First-principles data

We ran SevenNet-0 (machine-learned potential) on Sc<sub>4</sub>PSe<sub>3</sub> (space group I4/mmm) and found that its C<sub>44</sub> is 23.11 GPa, its Poisson's ratio (Voigt–Reuss–Hill average) is 0.312, its longitudinal sound speed in the polycrystalline material is 5.239 km s⁻¹, its v<sub>t</sub> (polycrystal) is 2.736 km s⁻¹ and its θ<sub>D</sub> from elastic constants is 334.4 K. When IrAlO4 (space group I41md) (at 7.5 GPa) is calculated with DFT-PBEsol, the R(589 nm) is 23.21 %, the RI at 589 nm is 2.266, the k (589 nm) is 1.066, the RI at 193 nm is 2.366 and the k (193 nm) is 0.834.